When a parallel bilayer of BN midway between Ab Bc and Ab Ca stacking (stacking read from the bottom up, capitals denote anions, perpendicular displacement field D/ε0, positive from bottom to top, ions clamped) is calculated with r2SCAN+rVV10 (remark: not checked against measurements), the energy relative to Ab Bc stacking at -2 V/nm is 3.83 meV per unit cell, the energy relative to Ab Bc stacking at -1 V/nm is 4.18 meV per unit cell, the energy relative to Ab Bc stacking at -0.4 V/nm is 4.38 meV per unit cell, the energy relative to Ab Bc stacking at 0 V/nm is 4.52 meV per unit cell, the energy relative to Ab Bc stacking at 0.4 V/nm is 4.66 meV per unit cell and the energy relative to Ab Bc stacking at 1 V/nm is 4.86 meV per unit cell.